HSE06 run on Sn2Si5C (Pm) finished: density of states within about 0.4 eV of the Fermi level = 0.154 states/eV per atom
r²SCAN+D4 run on AgInGa4Te8 (C2) (remark: doubtful: it includes the strain energy of another functional's geometry) finished: formation energy = -0.38 eV per atom
HISS run on W2MoReS8 (Imm2), tantalum substitutional on tungsten, substitution level 1/4 (remark: doubtful: the average over energy may be far from the value at the Fermi level itself, and can even change the other way) finished: density of states within about 0.4 eV of the Fermi level = 0.166 states/eV per atom
PET-OMAD-S (machine-learned potential) run on Ta4Pt (I4/m) finished: bulk modulus = 208 GPa
HSE06 run on Na2ScO6I (R-3), tellurium substitutional on iodine, substitution level 1/4 (remark: doubtful: it includes the strain energy of another functional's geometry) finished: substitution energy = -0.69 eV
r2SCAN run on ScSnO2 (11-20) surface (R-3m), d_slab = 9.6 Å finished: work function = 3.47 eV
PET-OMat-S+D3(BJ) (machine-learned potential) run on HgGaTeI (P3m1) finished: shear modulus (Hill average) = 11.91 GPa, Young's modulus (Hill average) = 30.07 GPa, elastic constant C11 = 48.21 GPa, elastic constant C12 = 13.38 GPa, elastic constant C13 = 10.57 GPa, elastic constant C33 = 30.08 GPa
mBEEF run on Cu3SiTe4 (I-42m) finished: density of states within about 0.4 eV of the Fermi level = 0.447 states/eV per atom
PET-OMat-S (machine-learned potential) run on HfMn4P2 (P42/mnm) finished: elastic constant C44 = 128.4 GPa, Poisson's ratio (Hill average) = 0.269, longitudinal speed of sound in a polycrystal = 6.090 km/s, transverse speed of sound in a polycrystal = 3.426 km/s, elastic Debye temperature = 491.7 K
PET-MAD-S 1.6 (machine-learned potential) run on Cs6RbKAu4P4 (Cm) finished: bulk modulus = 19 GPa
r2SCAN run on quadruple perovskite SrFe4Cu3O12, manganese substitutional on copper, substitution level 1/6 (remark: doubtful) finished: density of states within about 0.4 eV of the Fermi level = 0.227 states/eV per atom, spin polarisation near the Fermi level = 22.64 %, net spin moment of the cell = 32.07 μB
r2SCAN run on MgScIrPt (P4mm), neutral magnesium vacancy defect, simulation box of 32 atoms finished: density of states within about 0.4 eV of the Fermi level = 0.266 states/eV per atom